1. Al(CH3CH(CH2)CH3)2(iPr-amd) adsorbed on Al/Ni-terminated NiAl(110), iPr-amd: N,N'-diisopropylacetamidinate: rev-vdW-DF2 maximum Al-C bond length within the adsorbate 2.37 angstrom, d_max(C-C) within the adsorbate 1.54 angstrom, maximum Al-N bond length within the adsorbate 1.95 angstrom, maximum C-N bond length within the adsorbate 1.46 angstrom
2. Al(CH3)3 adsorbed on Al-terminated θ-CuAl2(001) precovered with 1.6 acac per nm², 1.83 nm² cell, acac: acetylacetonate: rev-vdW-DF2 (remark: the surface itself rearranges) maximum Al-C bond length within the adsorbate 2.00 angstrom
3. Al(C2H5)3Cl on Al/Co-terminated CoAl(110): rev-vdW-DF2 maximum Al-C bond length within the adsorbate 2.52 angstrom, d(Al–H) in the adsorbate 2.02 angstrom, C–C bond length in the adsorbate 1.53 angstrom, d(C–H) in the adsorbate 1.14 angstrom, d(Al–Cl) in the adsorbate 2.34 angstrom